Simulation summary

According to hybrid DFT (HSE06), Sr8MgIn2 (space group Immm) has a density of states within about 0.4 eV of the Fermi level of 0.660 states/eV per atom.

According to DFT (r2SCAN), a neutral silver-site vacancy (site 2 of 4) in tetragonal Ag7Cu (space group P4/mmm) (32-atom supercell) has a density of states within about 0.4 eV of the Fermi level of 0.269 states/eV per atom.

According to DFT-PBEsol, B19 MoIr (space group Pmma) has a density of states within about 0.4 eV of the Fermi level of 0.697 states/eV per atom.

At the MS-B86bl level, a neutral niobium-on-zinc antisite defect in hexagonal C2Nb4PZn (space group P-6m2) (32-atom supercell) shows a density of states within about 0.4 eV of the Fermi level of 0.378 states/eV per atom.

According to OFR2, hexagonal GeNi2Sr (space group P6_3/mmc) has a density of states within about 0.4 eV of the Fermi level of 0.613 states/eV per atom.

According to DFT (r2SCAN), a neutral ruthenium-on-silicon antisite defect in tetragonal Ru3Sc4Si (space group P4/mmm) (32-atom supercell) has a density of states within about 0.4 eV of the Fermi level of 0.545 states/eV per atom.

At the DFT-PBEsol level, B substituting for C in Hf4C2SbTe (space group P-6m2) (1 in 8) shows a density of states within about 0.4 eV of the Fermi level of 0.339 states/eV per atom.

At the DFT-PBEsol level, cubic ordered In0.25Ga0.75Se (space group Pm-3m) shows a density of states within about 0.4 eV of the Fermi level of 0.366 states/eV per atom and a highest zone-centre vibration of the computed cell of 178.2 cm⁻¹.

According to DFT-PBEsol, lutetium substituting for titanium (8-fold site) in hexagonal Sn3Ti5 (space group P6_3/mcm) (site fraction 1/20) has a density of states within about 0.4 eV of the Fermi level of 0.940 states/eV per atom.

At the hybrid DFT (HSE06) level, a neutral tin-site vacancy (next to 6 As) in trigonal AsSn2Te (space group P-3m1) (36-atom supercell) shows a density of states within about 0.4 eV of the Fermi level of 0.387 states/eV per atom.

According to TASK, indium substituting for vanadium in B2 RuV (space group Pm-3m) (25% In substitution) has a density of states within about 0.4 eV of the Fermi level of 0.687 states/eV per atom, a spin polarisation near the Fermi level of 70.38 %, a net spin moment of the cell of 2.248 μB and a largest spin moment on one atom of 1.328 μB.

At the DFT-PBEsol level, cadmium substituting for calcium in cubic Ag16Ca6N (space group Im-3m) (site fraction 1/12) shows a density of states within about 0.4 eV of the Fermi level of 0.353 states/eV per atom.

According to MS1, a neutral chromium-site vacancy in rhombohedral CCrTi (space group R3m) (36-atom supercell) has a density of states within about 0.4 eV of the Fermi level of 0.745 states/eV per atom.

At the hybrid DFT (HSE06) level, a neutral iron-on-ruthenium antisite defect in tetragonal Al3Fe2Ru (space group P4/mmm) (24-atom supercell) shows a density of states within about 0.4 eV of the Fermi level of 0.267 states/eV per atom, a spin polarisation near the Fermi level of -8.22 %, a net spin moment of the cell of 20.75 μB and a largest spin moment on one atom of 2.833 μB.

At the DFT-PBEsol level, arsenic substituting for nitrogen in hexagonal NTi3Zn (space group P6_3/mmc) (site fraction 1/6) shows a density of states within about 0.4 eV of the Fermi level of 0.583 states/eV per atom.

According to DFT-PBEsol, sulfur substituting for tellurium in moncheite (platinum ditelluride) (site fraction 1/18) (remark: doubtful: it relaxed to a cell whose proportions differ from the given one's by over 8%) has a density of states within about 0.4 eV of the Fermi level of 0.391 states/eV per atom.

At the r2SCAN+D3(BJ)-ATM level, monoclinic NbS6Sn2 (space group C2/m) shows a density of states within about 0.4 eV of the Fermi level of 0.256 states/eV per atom.

According to DFT (r2SCAN), a neutral Fe vacancy in Fe2Co5Si (space group Pbam) (32-atom cell) has a density of states within about 0.4 eV of the Fermi level of 0.642 states/eV per atom, a spin polarisation near the Fermi level of -46.88 %, a net spin moment of the cell of 51.14 μB and a largest spin moment on one atom of 3.029 μB.

According to vdW-DF2, titanium substituting for zirconium in monoclinic zirconium tritelluride (space group P2_1/m) (site fraction 1/8) has a density of states within about 0.4 eV of the Fermi level of 0.314 states/eV per atom.

At the vdW-DF-C09 level, Mg6ZnIn2 (space group P-62m) shows a density of states within about 0.4 eV of the Fermi level of 0.384 states/eV per atom.

At the M11-L level, a neutral nickel-site vacancy in cubic H3LiNi (space group Pm-3m) (40-atom supercell) shows a density of states within about 0.4 eV of the Fermi level of 0.144 states/eV per atom.

At the DFT (LDA) level, In substituting for Ta in L12 TaRh3 (space group Pm-3m) (1 in 8) shows a density of states within about 0.4 eV of the Fermi level of 0.679 states/eV per atom.

At the DFT (r2SCAN) level, Ta substituting for Y in hcp Y (space group P63/mmc) (1 in 36) shows a density of states within about 0.4 eV of the Fermi level of 1.566 states/eV per atom.

At the hybrid DFT (HSE06) level, monoclinic AsSe5Y6 (space group C2/m) shows a density of states within about 0.4 eV of the Fermi level of 0.393 states/eV per atom.